First-principles data

SmMoO<sub>4</sub>F [P2<sub>1</sub>/c] | r2SCAN | vibrational free energy F<sub>vib</sub> at T = 50 K 65 meV/atom | vibrational free energy F<sub>vib</sub> at T = 100 K 63 meV/atom | vibrational free energy F<sub>vib</sub> at T = 200 K 52 meV/atom | vibrational free energy F<sub>vib</sub> at T = 298 K 32 meV/atom | vibrational free energy F<sub>vib</sub> at T = 600 K -64 meV/atom | vibrational free energy F<sub>vib</sub> at T = 1000 K -246 meV/atom
SrIr<sub>2</sub>P<sub>2</sub> [P3<sub>2</sub>21] | r2SCAN | vibrational free energy F<sub>vib</sub> at T = 50 K 41 meV/atom | vibrational free energy F<sub>vib</sub> at T = 100 K 38 meV/atom | vibrational free energy F<sub>vib</sub> at T = 200 K 22 meV/atom | vibrational free energy F<sub>vib</sub> at T = 298 K -4 meV/atom | vibrational free energy F<sub>vib</sub> at T = 600 K -125 meV/atom | vibrational free energy F<sub>vib</sub> at T = 1000 K -342 meV/atom